DFT results

V2O5 (space group P21/c), element: Li by DFT-r2SCAN → calculated band gap after filling with lithium 0.10 eV
tetragonal Nb4O5 (space group P42/nmc, no. 137), element: Li by DFT-r2SCAN → calculated band gap after filling with lithium 0.00 eV